Computed values

When TiI4 on Ir(111) bearing a (2×2) quarter layer of O at fcc sites (molecular adsorbate, areal density 0.98 nm⁻²) is calculated with r²SCAN+rVV10 (remark: at best metastable, as a reacted form is lower in r2SCAN+rVV10; a bond of the surface opens), the surface preparation energy (distortion to the adsorption geometry) is 2.44 eV, the deformation energy of the adsorbate is 2.41 eV, the ΔE_int of the deformed adsorbate and slab is -9.17 eV, the dispersion component of the adsorption energy from the nonlocal correlation functional is -1.25 eV, the change in zero-point energy upon adsorption is 0.02 eV and the highest adsorbate harmonic frequency is 746 cm⁻¹.
We ran r²SCAN+rVV10 on NEt3 adsorbed on diamond(100)-(2×1), with one H on each dimer atom (molecular adsorbate, areal density 0.99 nm⁻²) and found that its surface preparation energy (distortion to the adsorption geometry) is 0.00 eV, its deformation energy of the adsorbate is 0.02 eV, its ΔE_int of the deformed adsorbate and slab is -0.51 eV and its dispersion component of the adsorption energy from the nonlocal correlation functional is -0.42 eV.
We ran r²SCAN+rVV10 on HNMe2 adsorbed on Si(100)-(2×1), with one F on each dimer atom (molecular adsorbate, areal density 0.85 nm⁻²) and found that its surface preparation energy (distortion to the adsorption geometry) is 1.01 eV, its deformation energy of the adsorbate is 0.06 eV, its ΔE_int of the deformed adsorbate and slab is -1.88 eV and its dispersion component of the adsorption energy from the nonlocal correlation functional is -0.36 eV.
When NF3 adsorbed on hydroxylated monoclinic HfO2(-111), with 2.3 terminal OH, 2.3 bridging OH and 2.3 H2O per nm² (molecular adsorbate, areal density 0.76 nm⁻²) is calculated with r²SCAN+rVV10 (remark: at best metastable, as a reacted form is lower in r2SCAN+rVV10), the surface preparation energy (distortion to the adsorption geometry) is 0.02 eV, the deformation energy of the adsorbate is 0.01 eV, the ΔE_int of the deformed adsorbate and slab is -0.51 eV, the dispersion component of the adsorption energy from the nonlocal correlation functional is -0.24 eV, the change in zero-point energy upon adsorption is 0.04 eV and the highest adsorbate harmonic frequency is 1061 cm⁻¹.
We ran r²SCAN+rVV10 on BuPO3H2 adsorbed on bare Cu(111) (coverage 0.67 per nm², intact) and found that its surface preparation energy (distortion to the adsorption geometry) is 0.06 eV, its deformation energy of the adsorbate is 0.12 eV, its ΔE_int of the deformed adsorbate and slab is -1.52 eV and its dispersion component of the adsorption energy from the nonlocal correlation functional is -0.55 eV.
We ran r²SCAN+rVV10 on dicobalt hexacarbonyl tert-butylacetylene adsorbed on a free monolayer of MoS2 (molecular adsorbate, areal density 0.72 nm⁻²) and found that its surface preparation energy (distortion to the adsorption geometry) is 0.00 eV, its deformation energy of the adsorbate is 0.01 eV, its ΔE_int of the deformed adsorbate and slab is -0.75 eV and its dispersion component of the adsorption energy from the nonlocal correlation functional is -0.66 eV.
When H2S adsorbed on hydroxylated rutile SnO2(110), with 4.7 terminal OH and 4.7 bridging OH per nm² (coverage 0.78 per nm², intact) is calculated with r²SCAN+rVV10, the surface preparation energy (distortion to the adsorption geometry) is 0.09 eV, the deformation energy of the adsorbate is 0.00 eV, the ΔE_int of the deformed adsorbate and slab is -0.46 eV, the dispersion component of the adsorption energy from the nonlocal correlation functional is -0.14 eV, the change in zero-point energy upon adsorption is 0.06 eV and the highest adsorbate harmonic frequency is 2674 cm⁻¹.
We ran r²SCAN+rVV10 on ZrCl4/O-terminated TiN(111), O filling the next N layer, one in three O bearing H (molecular adsorbate, areal density 1.08 nm⁻²) (remark: an idealized termination) and found that its surface preparation energy (distortion to the adsorption geometry) is 0.64 eV, its deformation energy of the adsorbate is 2.33 eV, its ΔE_int of the deformed adsorbate and slab is -4.35 eV, its dispersion component of the adsorption energy from the nonlocal correlation functional is -0.57 eV, its change in zero-point energy upon adsorption is 0.03 eV and its highest adsorbate harmonic frequency is 377 cm⁻¹.